Relaxed structures from a DFT study of an O vacancy near the interface of HfO2 on Ge(001)

They can include metastable forms and reference structures, such as a clean host or a free molecule. Learned potentials proposed many of the starting structures, and made any amorphous part.

A periodic cell (Ge176H8Hf74O171), relaxed in HSE06:
429
Lattice="11.3521 11.3521 0 -11.3521 11.3521 0 -0.0988 -0.4446 27.7928" pbc="T T T"
Ge -0.244 8.756 0.439
Ge -0.272 20.121 0.449
Ge -5.447 7.932 0.515
Ge 5.824 7.952 0.513
Ge 0.347 13.798 0.529
Ge 0.675 2.02 0.63
Ge 3.255 4.905 0.643
Ge -3.209 5.481 0.554
Ge 8.788 11.295 0.631
Ge 2.643 11.392 0.616
Ge -6.264 14.53 0.647
Ge -3.256 16.873 0.586
Ge -2.548 11.236 0.719
Ge -8.882 11.461 0.667
Ge 5.123 14.588 0.696
Ge 3.33 16.345 0.672
Ge -1.494 6.972 1.651
Ge 7.09 9.782 1.699
Ge -1.556 18.377 1.684
Ge -4.242 9.745 1.757
Ge 4.162 6.845 1.911
Ge -7.184 12.675 1.93
Ge 4.201 12.711 1.932
Ge 1.472 3.939 1.963
Ge 1.285 9.894 1.986
Ge 1.47 15.444 1.952
Ge 4.241 18.225 1.964
Ge 1.273 21.206 2.031
Ge -1.237 1.342 2.071
Ge -1.262 12.712 2.099
Ge -4.468 15.417 2.064
Ge 6.92 15.465 2.1
Ge -0.039 5.53 3.13
Ge -5.687 11.199 3.195
Ge 5.672 11.208 3.192
Ge -0.075 16.953 3.153
Ge -2.829 8.356 3.252
Ge 2.77 8.385 3.251
Ge 8.513 14.074 3.336
Ge 2.788 19.73 3.273
Ge -2.891 19.758 3.256
Ge 2.783 14.016 3.449
Ge -2.87 14.086 3.355
Ge 5.591 5.58 3.466
Ge 0.015 11.241 3.548
Ge -8.532 13.99 3.507
Ge 5.631 16.942 3.519
Ge -0.036 22.56 3.565
Ge 1.353 6.94 4.639
Ge -1.436 4.202 4.702
Ge -7.116 9.822 4.677
Ge 4.234 9.818 4.66
Ge -4.279 12.592 4.692
Ge 7.083 12.601 4.678
Ge -1.449 15.57 4.702
Ge 1.356 18.303 4.661
Ge -4.249 7.036 4.789
Ge 7.056 7.033 4.756
Ge -1.479 9.771 4.77
Ge -7.138 15.469 4.846
Ge 4.196 15.469 4.822
Ge -1.515 21.116 4.798
Ge -9.949 12.632 4.917
Ge 1.421 12.663 4.918
Ge 2.765 5.582 6.144
Ge -0.018 8.352 6.126
Ge 5.683 14.037 6.13
Ge 2.758 16.918 6.139
Ge -0.033 19.709 6.13
Ge -0.042 2.783 6.189
Ge -2.831 5.603 6.173
Ge -5.702 8.449 6.157
Ge 5.63 8.444 6.159
Ge -8.483 11.206 6.215
Ge -2.882 11.225 6.154
Ge 2.88 11.208 6.205
Ge 8.452 11.237 6.17
Ge -5.66 14.041 6.154
Ge -0.051 14.142 6.184
Ge -2.86 16.97 6.156
Ge -4.275 4.146 7.533
Ge 1.397 9.783 7.547
Ge -4.268 15.506 7.547
Ge 4.195 18.35 7.518
Ge 1.384 21.134 7.544
Ge -1.479 1.336 7.561
Ge 1.383 4.203 7.605
Ge -1.421 7.004 7.613
Ge 4.184 7.01 7.551
Ge -4.282 9.85 7.592
Ge 7.052 9.85 7.596
Ge -7.072 12.664 7.606
Ge -1.472 12.678 7.557
Ge 4.294 12.659 7.602
Ge 1.384 15.542 7.602
Ge -1.435 18.354 7.598
Ge -0.032 -0.11 8.93
Ge -5.726 5.576 8.917
Ge 5.628 5.581 8.938
Ge -0.026 11.235 8.937
Ge -2.855 2.784 8.991
Ge 2.843 2.778 8.975
Ge -0.012 5.609 9.045
Ge 2.785 8.405 9.017
Ge -2.832 8.463 9.008
Ge 8.519 8.468 8.997
Ge -5.664 11.254 9.022
Ge 5.687 11.256 9.045
Ge -2.845 14.13 8.987
Ge 2.843 14.109 8.967
Ge -0.023 16.953 9.017
Ge 2.783 19.733 8.969
Ge 1.384 1.332 10.296
Ge -4.307 7.012 10.304
Ge 7.062 7.02 10.309
Ge -7.141 9.808 10.329
Ge 1.401 12.665 10.311
Ge -1.423 4.183 10.428
Ge 4.228 4.214 10.439
Ge 4.218 9.836 10.39
Ge -4.248 12.711 10.397
Ge 7.125 12.704 10.416
Ge -1.399 15.521 10.413
Ge 4.227 15.558 10.41
Ge 1.361 18.382 10.448
Ge 1.356 7.045 10.495
Ge -1.404 9.876 10.471
Ge 9.948 9.882 10.46
Ge -2.86 5.695 11.747
Ge -5.755 8.37 11.726
Ge -8.551 11.267 11.669
Ge -2.835 17.023 11.719
Ge 0.022 2.71 11.779
Ge 5.648 8.397 11.752
Ge 2.791 11.284 11.755
Ge -5.683 14.1 11.801
Ge 0.039 14.053 11.777
Ge 5.678 14.118 11.781
Ge 2.736 16.93 11.847
Ge 2.762 5.612 11.889
Ge -2.791 11.376 11.851
Ge 8.604 11.385 11.883
Ge 0.013 19.829 11.937
Ge -0.009 8.489 11.993
Ge -4.364 9.935 13.01
Ge -4.115 4.105 13.109
Ge 7.053 9.944 13.065
Ge -7.214 12.69 13.101
Ge 4.18 12.744 13.135
Ge -4.108 15.46 13.097
Ge -7.18 6.974 13.221
Ge 1.315 4.165 13.256
Ge 4.209 7.04 13.25
Ge -9.859 9.969 13.266
Ge -1.342 12.756 13.342
Ge 1.33 15.509 13.276
Ge -1.437 18.358 13.292
Ge -1.281 1.389 13.406
Ge -1.516 7.054 13.357
Ge 1.474 9.964 13.355
Ge -5.507 5.618 14.336
Ge -5.453 17.024 14.301
Ge -5.889 11.171 14.426
Ge 5.539 11.244 14.44
Ge -2.268 3.337 14.547
Ge -0.55 5.129 14.487
Ge -3.307 8.399 14.528
Ge 8.235 8.379 14.48
Ge -0.547 16.454 14.502
Ge 2.667 2.594 14.586
Ge -8.203 8.752 14.585
Ge 3.257 8.847 14.634
Ge -2.281 14.678 14.553
O -4.653 7.187 14.683
O 6.864 7.199 14.694
Ge 2.661 13.942 14.656
Ge 0.269 11.58 14.813
Ge -10.968 11.522 14.855
O -6.995 9.986 15.242
O 4.402 10.123 15.244
H -5.083 11.87 15.527
H 6.34 11.956 15.539
O -9.748 12.753 15.534
O 1.508 12.765 15.462
O -7.528 14.538 15.696
H -0.099 5.403 15.917
H -0.074 16.713 15.917
O -5.435 16.593 16.018
O -5.527 5.245 16.067
O -3.787 8.947 16.146
O 3.541 14.177 16.134
O 2.507 19.761 16.146
O -2.729 3.117 16.23
O 2.751 8.457 16.211
O 8.131 8.821 16.201
O -2.729 14.392 16.229
O -0.316 22.146 16.246
O 3.138 5.762 16.288
O -0.495 11.048 16.26
O 3.015 16.927 16.345
O -2.932 6.066 16.672
O -2.789 17.277 16.693
Hf 6.726 7.109 16.841
Hf -4.823 7.186 16.873
O -0.028 19.22 17.011
O 5.228 8.235 17.134
Hf 4.06 4.401 17.339
O -6.534 7.978 17.317
O 2.137 10.681 17.415
O -7.105 12.037 17.381
Hf 1.898 18.215 17.408
Hf -3.825 4.29 17.482
Hf 2.121 6.999 17.512
O 0.449 8.105 17.451
O -9.24 10.602 17.505
O 8.132 11.924 17.472
O 4.375 11.994 17.527
O -5.567 14.411 17.48
O 5.794 14.462 17.535
Hf -3.842 15.541 17.477
O -1.662 8.906 17.581
Hf -7.296 9.801 17.557
O -3.276 11.915 17.582
Hf 3.984 15.711 17.559
Hf 2.485 12.654 17.674
O 2.264 3.277 17.82
Hf 4.098 9.787 17.758
Hf -8.998 12.579 17.847
O 0.316 5.746 17.863
O -5.332 10.377 17.863
O 0.334 16.948 17.894
Hf 0.344 20.999 17.945
Hf -1.414 6.955 18.003
Hf 8.073 9.889 18.019
Hf 0.18 10.031 17.952
Hf -5.21 12.502 18.033
Hf -3.303 9.898 18.091
O 6.201 10.433 18.092
Hf 6.284 12.578 18.104
O 2.188 14.652 18.143
Hf -1.42 17.975 18.226
O -5.39 5.651 18.434
O -5.414 17.047 18.351
Hf -1.584 1.484 18.452
O -3.755 7.816 18.548
O 7.815 7.761 18.521
O 0.456 1.189 18.625
O 9.928 10.679 18.608
O 0.425 12.396 18.572
Hf -1.69 12.879 18.615
O -0.894 3.453 18.799
O 2.873 5.524 18.821
O 2.901 8.332 18.813
O 7.99 14.058 18.896
O -0.908 14.763 18.906
O 2.875 17.018 18.885
O 1.937 19.678 18.857
Hf 0.957 4.246 19.028
O -2.821 5.305 18.993
O -3.39 14.109 18.964
O -2.98 16.612 18.987
O -1.537 10.822 19.126
Hf 0.867 15.583 19.319
O -1.001 19.67 19.254
O -7.373 9.887 19.605
O 1.018 10.103 19.827
O 4.288 10.131 19.803
O -8.563 12.427 19.849
O 2.865 12.478 19.769
O -1.132 7.149 19.937
O -5.711 12.262 19.924
O -7.116 15.021 19.948
O 4.242 15.039 19.918
Hf -4.484 17.852 19.947
Hf -4.467 6.509 19.959
O 5.936 12.352 20.04
O 0.653 21.63 20.016
O 7.989 10.094 20.099
O -3.832 10.285 20.067
O -0.981 17.153 20.179
Hf -2.318 3.867 20.389
O -1.454 1.479 20.478
Hf -2.267 15.348 20.481
O 1.19 2.985 20.626
O -5.392 8.173 20.608
O 6.085 8.213 20.602
Hf 9.921 9.691 20.628
Hf 1.007 12.08 20.592
Hf -8.957 9.099 20.739
Hf 2.696 9.141 20.71
O -1.616 12.94 20.664
Hf 0.966 0.948 20.819
Hf 3.422 5.387 20.802
O 1.254 5.55 20.815
Hf -5.73 10.263 20.791
O 1.108 14.11 20.838
Hf 3.447 16.752 20.845
Hf 6.069 10.308 20.937
Hf 4.404 13.351 20.931
Hf -6.996 13.406 21.016
O 1.337 16.665 21.027
Hf -2.189 10.743 21.156
O -3.555 5.272 21.271
O 3.392 7.315 21.331
O -3.459 16.824 21.344
O 3.288 18.69 21.346
O 5.396 5.759 21.406
O -0.881 4.612 21.532
O -5.981 5.797 21.501
Hf -0.351 6.772 21.669
O -1.978 19.547 21.886
O -1.993 8.979 21.965
O 2.026 10.855 21.993
O -0.901 15.332 22.044
Hf -0.443 17.894 21.998
O 0.706 19.644 22.01
O 0.9 8.323 22.056
O -7.299 9.539 22.092
O -9.504 10.84 22.103
O -3.347 14.47 22.109
O -3.131 2.989 22.164
O 4.171 9.507 22.195
O 10.564 10.882 22.207
O -0.422 11.304 22.154
Hf 0.888 3.97 22.397
Hf -6.279 7.746 22.428
Hf 5.135 7.728 22.416
O 7.782 11.468 22.378
O -6.099 11.732 22.374
O 5.259 11.696 22.419
Hf 9.292 12.645 22.419
O -8.431 13.134 22.411
O 2.873 4.49 22.52
O 3.144 13.179 22.538
O 5.391 14.436 22.493
O -3.193 11.749 22.556
O -6.131 14.519 22.608
Hf 1.102 15.166 22.627
O 3.12 15.77 22.599
O 0.054 2.014 22.741
O -4.727 9.346 22.749
Hf -4.631 15.894 22.745
Hf -4.612 4.503 22.78
O 6.67 9.228 22.835
Hf -1.747 13.389 22.889
O -1.85 6.683 23.072
O -4.573 6.754 23.349
Hf 0.536 9.857 23.294
O 6.713 6.699 23.384
Hf 3.51 11.231 23.387
Hf 0.536 21.148 23.438
Hf -7.872 11.316 23.462
O 0.284 13.471 23.524
O 0.728 17.036 23.508
O -1.81 17.704 23.52
O 0.383 5.657 23.604
Hf -3.016 8.33 23.585
Hf 8.339 8.134 23.716
Hf -4.732 11.187 23.945
Hf 6.583 11.134 24.018
Hf 3.914 14.543 23.983
Hf -7.66 14.576 24.013
O 4.551 7.491 24.34
O -8.999 9.777 24.329
O 2.324 9.755 24.273
O -6.727 7.496 24.394
O -1.032 9.075 24.409
O 1.571 3.5 24.485
O -1.977 14.751 24.521
O -1.067 20.366 24.461
O -3.556 4.46 24.567
O 9.428 12.493 24.56
O 5.229 16.059 24.625
Hf -1.688 5.576 24.731
O -6.461 10.382 24.723
O -1.94 12.323 24.704
O 1.939 15.017 24.692
O -4.149 15.997 24.715
O -1.254 3.504 24.795
O 4.848 10.415 24.777
O -7.862 12.791 24.843
O 0.214 -0.064 24.908
Hf 0.164 2.03 24.862
O 4.621 4.774 24.923
O -3.391 9.945 24.917
O 7.987 9.936 24.902
O 6.742 12.99 24.869
O 3.099 12.722 24.95
O -4.552 12.901 25.027
O 0.328 11.19 25.088
Hf -2.144 16.707 25.207
Hf 5.946 6.271 25.31
Hf -5.188 6.409 25.285
Hf 1.11 13.049 25.301
Hf 1.421 5.642 25.443
O -3.124 6.99 25.352
Hf -3.059 2.669 25.529
Hf 1.412 17.021 25.459
O -3.322 18.392 25.515
Hf 3.565 8.813 25.581
Hf -7.759 8.864 25.641
Hf -1.572 10.585 25.61
Hf 9.72 10.641 25.596
O 2.164 7.391 25.745
O 2.165 18.803 25.724
Hf -2.976 13.617 25.867
O -0.362 5.855 26.175
O -0.397 16.999 26.156
O 5.148 7.798 26.684
O -6.102 7.861 26.691
O -0.28 13.747 26.693
O 0.018 1.992 26.825
O 2.422 4.702 26.89
H 0.398 7.991 26.945
O 8.549 11.815 26.949
O 2.663 16.256 26.88
H -5.864 13.692 27.042
O -2.817 15.449 27.007
H 0.363 19.271 26.974
O -2.915 3.832 27.145
O -2.772 11.843 27.08
H 5.486 13.773 27.071
O 3.24 9.897 27.242
O -8.288 10.031 27.198
O -4.606 6.072 27.555
O -1.459 9.682 27.598
O 9.919 9.707 27.553
O 1.516 12.229 27.608
O -4.713 17.397 27.646

A periodic cell (Ge176H8Hf74O171, charge -1, net moment 1 μB), relaxed in HSE06:
429
Lattice="11.3521 11.3521 0 -11.3521 11.3521 0 -0.0988 -0.4446 27.7928" pbc="T T T"
Ge -0.276 8.804 0.433
Ge -8.801 11.41 0.414
Ge 0.682 2.023 0.542
Ge -3.136 5.469 0.55
Ge -5.404 7.926 0.48
Ge 5.832 7.955 0.524
Ge 0.399 13.83 0.525
Ge -0.25 20.148 0.486
Ge 2.671 11.4 0.631
Ge 8.817 11.355 0.648
Ge -3.257 16.87 0.595
Ge 3.229 4.935 0.695
Ge -2.589 11.305 0.705
Ge -6.29 14.551 0.705
Ge 5.142 14.601 0.7
Ge 3.347 16.353 0.685
Ge -1.495 7.013 1.669
Ge -4.259 9.778 1.746
Ge 7.106 9.809 1.681
Ge -1.553 18.388 1.683
Ge 1.384 3.969 1.93
Ge 4.161 6.871 1.933
Ge -7.254 12.649 1.888
Ge 4.219 12.729 1.947
Ge 4.253 18.263 1.936
Ge 1.284 9.913 1.979
Ge 1.495 15.462 1.981
Ge 1.335 21.302 1.971
Ge -1.226 1.453 2.058
Ge -1.259 12.757 2.071
Ge -4.473 15.438 2.088
Ge 6.944 15.482 2.091
Ge -0.031 5.588 3.148
Ge -2.84 8.397 3.248
Ge 8.463 8.426 3.249
Ge -5.714 11.237 3.175
Ge 5.686 11.218 3.199
Ge -0.073 16.97 3.158
Ge 2.783 19.774 3.236
Ge 2.763 8.41 3.265
Ge -2.863 14.108 3.362
Ge 8.486 14.084 3.361
Ge 5.591 5.608 3.483
Ge 0.008 11.273 3.527
Ge -8.574 14.011 3.45
Ge 2.802 14.03 3.468
Ge 5.641 16.97 3.49
Ge -0.028 22.607 3.506
Ge 1.368 18.337 4.641
Ge -1.445 4.233 4.693
Ge 1.342 6.984 4.667
Ge -7.117 9.841 4.664
Ge 4.232 9.842 4.663
Ge -4.285 12.607 4.679
Ge 7.066 12.623 4.704
Ge -1.445 15.59 4.709
Ge 4.182 4.129 4.813
Ge -4.251 7.06 4.782
Ge 7.061 7.061 4.761
Ge -1.479 9.802 4.766
Ge 9.852 9.806 4.759
Ge 4.218 15.498 4.819
Ge -9.956 12.656 4.894
Ge 1.419 12.678 4.916
Ge 2.76 5.603 6.14
Ge -0.022 8.394 6.145
Ge -5.707 8.47 6.149
Ge -5.677 14.064 6.13
Ge 2.763 16.944 6.126
Ge -0.033 19.741 6.106
Ge -0.046 2.806 6.174
Ge -2.832 5.625 6.171
Ge 5.628 8.464 6.161
Ge -8.489 11.229 6.195
Ge -2.886 11.25 6.15
Ge 2.876 11.228 6.212
Ge 8.459 11.253 6.162
Ge 5.675 14.058 6.151
Ge -0.048 14.159 6.187
Ge -2.86 16.991 6.158
Ge -4.272 4.168 7.539
Ge -7.156 7.017 7.516
Ge 4.18 7.026 7.548
Ge -4.279 15.521 7.535
Ge 1.384 21.156 7.532
Ge -1.477 1.356 7.554
Ge 1.379 4.219 7.598
Ge -1.426 7.027 7.614
Ge 1.394 9.813 7.564
Ge -4.282 9.865 7.587
Ge 7.056 9.87 7.59
Ge -7.075 12.68 7.591
Ge -1.474 12.696 7.559
Ge 4.281 12.682 7.613
Ge 1.392 15.564 7.595
Ge -1.427 18.381 7.585
Ge -0.031 -0.092 8.924
Ge -5.728 5.593 8.92
Ge 5.625 5.596 8.934
Ge -2.852 2.798 8.991
Ge 2.84 2.791 8.966
Ge -0.015 5.624 9.041
Ge -8.571 8.4 8.962
Ge 2.784 8.419 9.019
Ge -2.836 8.481 9.01
Ge 8.52 8.485 8.992
Ge -5.668 11.27 9.013
Ge -0.029 11.26 8.95
Ge 5.686 11.272 9.041
Ge -2.853 14.147 8.982
Ge 2.834 14.128 8.977
Ge -0.021 16.973 9.006
Ge 1.387 1.344 10.293
Ge -4.308 7.027 10.307
Ge 7.064 7.034 10.303
Ge -7.14 9.822 10.326
Ge 1.396 12.685 10.323
Ge -1.42 4.195 10.43
Ge 4.226 4.223 10.434
Ge 4.22 9.848 10.389
Ge -4.25 12.721 10.394
Ge 7.126 12.715 10.414
Ge -1.398 15.537 10.404
Ge 4.227 15.572 10.414
Ge 1.364 18.395 10.444
Ge 1.356 7.054 10.496
Ge -1.405 9.889 10.474
Ge 9.95 9.896 10.455
Ge -2.862 5.704 11.748
Ge -5.756 8.383 11.728
Ge -8.55 11.278 11.67
Ge -2.835 17.035 11.712
Ge 0.027 2.719 11.782
Ge 5.651 8.407 11.75
Ge 2.791 11.293 11.756
Ge -5.686 14.107 11.798
Ge 0.036 14.07 11.784
Ge 5.679 14.126 11.781
Ge 2.734 16.941 11.849
Ge 2.762 5.618 11.889
Ge -2.794 11.385 11.854
Ge 8.604 11.393 11.883
Ge 0.013 19.84 11.933
Ge -0.01 8.498 11.994
Ge -4.363 9.94 13.018
Ge -4.113 4.11 13.109
Ge 7.056 9.95 13.069
Ge -7.213 12.697 13.106
Ge 4.183 12.748 13.137
Ge -4.105 15.467 13.086
Ge -7.177 6.981 13.221
Ge 4.214 7.045 13.248
Ge 1.319 4.171 13.264
Ge -9.856 9.974 13.267
Ge -1.34 12.761 13.343
Ge 1.332 15.52 13.284
Ge -1.436 18.366 13.286
Ge -1.276 1.392 13.407
Ge -1.514 7.06 13.356
Ge 1.478 9.967 13.358
Ge -5.51 5.615 14.338
Ge -5.449 17.023 14.3
Ge -5.89 11.174 14.431
Ge 5.537 11.243 14.445
Ge -2.264 3.34 14.545
Ge -0.55 5.136 14.49
Ge -3.306 8.397 14.533
Ge 8.237 8.379 14.482
Ge -2.281 14.682 14.545
Ge -0.551 16.462 14.502
Ge 2.666 2.593 14.599
Ge -8.202 8.752 14.587
Ge 3.258 8.844 14.639
O -4.644 7.177 14.692
O 6.868 7.196 14.698
Ge 2.664 13.942 14.659
Ge 0.272 11.581 14.817
Ge -10.968 11.519 14.863
O -6.992 9.984 15.248
O 4.406 10.117 15.251
H -5.084 11.872 15.537
H 6.338 11.956 15.544
O -9.748 12.747 15.544
O 1.515 12.763 15.468
O -7.534 14.512 15.726
H -0.099 5.412 15.919
H -0.085 16.724 15.917
O -5.425 16.58 16.016
O -5.533 5.235 16.069
O 3.556 14.161 16.136
O -2.725 3.107 16.226
O 2.758 8.439 16.215
O 8.141 8.804 16.208
O -3.784 8.934 16.155
O -2.736 14.382 16.216
O 2.517 19.749 16.151
O 3.148 5.74 16.307
O -0.48 11.042 16.268
O 3.017 16.904 16.335
O -0.306 22.13 16.253
O -2.924 6.042 16.678
O -2.783 17.263 16.697
Hf 6.731 7.095 16.843
Hf -4.81 7.166 16.881
O -0.02 19.201 17.015
O 5.229 8.214 17.14
O -6.522 7.961 17.32
Hf 4.069 4.381 17.363
O 2.152 10.665 17.419
O -7.088 12.016 17.389
Hf 1.906 18.193 17.403
Hf -3.805 4.27 17.491
Hf 2.134 6.983 17.523
O 0.463 8.088 17.462
O -9.228 10.589 17.516
O 8.155 11.903 17.482
O 4.389 11.977 17.533
O -5.56 14.391 17.477
O 5.817 14.441 17.536
Hf -3.838 15.525 17.472
O -1.647 8.889 17.569
Hf -7.284 9.784 17.557
O -3.254 11.886 17.578
Hf 4.003 15.697 17.552
Hf 2.5 12.64 17.672
Hf 4.112 9.771 17.769
O 2.271 3.263 17.851
O 0.329 5.727 17.88
O -5.319 10.353 17.88
Hf -8.976 12.567 17.86
O 0.343 16.93 17.899
Hf 0.354 20.98 17.949
Hf -1.4 6.939 18.01
Hf 8.089 9.866 18.027
Hf 0.196 10.016 17.954
Hf -5.184 12.482 18.021
Hf -3.288 9.871 18.098
O 6.216 10.411 18.077
Hf 6.303 12.554 18.101
O 2.199 14.636 18.143
Hf -1.415 17.956 18.229
O -5.369 5.628 18.436
O -5.415 17.027 18.353
Hf -1.564 1.453 18.484
O 7.813 7.738 18.526
O 0.477 1.17 18.636
O -3.732 7.789 18.553
O 9.943 10.661 18.621
O 0.442 12.378 18.578
Hf -1.676 12.854 18.619
O -0.876 3.424 18.822
O 2.882 5.515 18.838
O 2.913 8.317 18.827
O 8.015 14.027 18.911
O -0.905 14.742 18.903
O 2.898 17.005 18.873
O 1.943 19.653 18.854
O -2.801 5.281 19.004
O -3.387 14.083 18.951
O -2.98 16.588 18.989
Hf 0.964 4.231 19.058
O -1.517 10.797 19.13
Hf 0.872 15.558 19.318
O -1.012 19.656 19.25
O -7.369 9.866 19.606
O 1.036 10.086 19.833
O 4.309 10.111 19.816
O 2.887 12.462 19.766
O -1.113 7.144 19.938
O -5.671 12.238 19.914
O -8.544 12.424 19.864
O -7.089 15.015 19.936
O 4.262 15.015 19.904
Hf -4.447 6.474 19.969
O 5.961 12.323 20.036
Hf -4.481 17.826 19.951
O 0.66 21.6 20.017
O 7.997 10.07 20.103
O -3.81 10.255 20.074
O -0.982 17.129 20.175
Hf -2.306 3.838 20.404
O -1.379 1.435 20.517
Hf -2.269 15.32 20.479
O -5.372 8.15 20.598
O 6.094 8.185 20.614
Hf 9.929 9.673 20.644
Hf 1.043 12.06 20.595
O 1.208 2.976 20.666
Hf -8.952 9.062 20.733
Hf 2.71 9.124 20.728
O -1.625 12.926 20.661
Hf 0.961 0.932 20.819
Hf 3.43 5.37 20.805
O 1.264 5.542 20.837
Hf -5.717 10.231 20.778
O 1.111 14.085 20.84
Hf 3.468 16.73 20.832
Hf 4.437 13.334 20.924
Hf 6.087 10.281 20.953
Hf -6.942 13.39 20.996
O 1.349 16.64 21.017
Hf -2.165 10.715 21.158
O -3.549 5.224 21.277
O -3.461 16.794 21.349
O 3.307 18.664 21.337
O 5.4 5.737 21.417
O 3.402 7.295 21.353
O -0.88 4.611 21.543
O -5.963 5.773 21.485
Hf -0.336 6.797 21.685
O -1.968 19.517 21.891
O -1.969 8.951 21.967
O 2.052 10.844 22.001
O -0.895 15.316 22.037
Hf -0.457 17.854 22.001
O 0.715 19.587 21.989
O 0.92 8.343 22.077
O -7.29 9.508 22.093
O -9.499 10.799 22.096
O -3.344 14.444 22.116
O -3.089 2.946 22.164
O 4.191 9.487 22.213
O 10.604 10.837 22.23
O -0.407 11.31 22.166
Hf 0.847 3.981 22.437
Hf -6.247 7.7 22.417
Hf 5.151 7.701 22.434
O 7.863 11.434 22.397
O -6.092 11.691 22.356
O 5.314 11.676 22.424
O -8.303 13.093 22.436
O 2.882 4.431 22.507
O -3.187 11.718 22.541
Hf 9.366 12.623 22.492
O 3.177 13.154 22.525
O 5.422 14.403 22.483
O -6.127 14.507 22.609
Hf 1.117 15.152 22.624
O 3.138 15.746 22.58
O 0.183 1.95 22.773
Hf -4.552 4.436 22.817
O 6.698 9.193 22.845
O -4.728 9.308 22.76
Hf -4.628 15.866 22.764
Hf -1.731 13.375 22.889
O -1.834 6.664 23.066
O -4.529 6.714 23.33
Hf 0.555 9.877 23.326
O 6.709 6.643 23.41
Hf -7.908 11.235 23.422
Hf 3.557 11.225 23.39
Hf 0.54 21.059 23.447
O 0.288 13.476 23.544
O 0.724 17.005 23.51
O -1.824 17.666 23.526
O 0.413 5.716 23.592
Hf -2.991 8.297 23.601
Hf 8.349 8.111 23.734
Hf -4.726 11.158 23.912
Hf 6.651 11.143 24.032
Hf 3.943 14.535 23.969
Hf -7.723 14.563 23.976
O -8.967 9.66 24.289
O 2.342 9.801 24.31
O -6.677 7.429 24.372
O 4.556 7.469 24.355
O -1.032 9.104 24.415
O 1.62 3.646 24.488
O -1.99 14.747 24.514
O -1.072 20.301 24.456
O -3.485 4.428 24.59
O 9.571 12.396 24.559
O 5.286 16.007 24.603
O -1.135 3.467 24.665
Hf -1.619 5.512 24.708
O -6.505 10.459 24.724
O -2.036 12.346 24.703
O 1.971 15.007 24.672
O 4.894 10.423 24.783
O -8.646 12.724 24.819
O 6.944 12.979 24.843
O -4.166 15.918 24.764
Hf 0.594 1.84 24.863
O 4.601 4.724 24.876
O -3.407 9.928 24.923
O 8.011 9.904 24.928
O 3.153 12.729 24.947
O -11.05 11.117 24.973
O -4.693 12.908 24.959
O 0.293 11.227 25.095
Hf -2.138 16.686 25.228
Hf 5.937 6.235 25.331
Hf -5.095 6.35 25.283
O -3.08 6.975 25.339
Hf 1.156 13.054 25.314
Hf 1.454 5.676 25.457
Hf 1.41 16.975 25.471
O -3.339 18.352 25.524
Hf -2.812 2.609 25.557
Hf -7.709 8.757 25.603
Hf 3.599 8.83 25.6
Hf -1.607 10.619 25.609
Hf 9.762 10.605 25.617
O 2.192 18.737 25.715
O 2.175 7.444 25.753
Hf -3.129 13.667 25.802
O -0.333 5.846 26.174
O -0.402 16.99 26.163
O -6.004 7.797 26.625
O -0.039 2.006 26.737
O 5.156 7.78 26.687
O -0.159 13.828 26.686
O 2.476 4.77 26.908
H 0.335 8.036 26.923
O 8.607 11.844 26.934
O 2.644 16.198 26.89
O -2.825 15.429 27.019
H 0.319 19.265 26.984
O -2.765 3.856 27.136
O -2.841 11.907 27.058
H -5.871 13.782 27.082
H 5.494 13.784 27.072
O -7.985 9.74 27.308
O 3.293 9.911 27.263
O -4.549 6.044 27.554
O -1.487 9.746 27.594
O 9.923 9.722 27.589
O 1.545 12.226 27.606
O -4.726 17.382 27.651
